Simulation summary

When NbCo2Cu (space group Fm-3m) is calculated with DFT (LDA), the electronic DOS in a window of about ±0.2 eV centered on the Fermi energy is 0.362 states/eV per atom and the average electron speed at the Fermi level is 3.618 10⁵ m/s.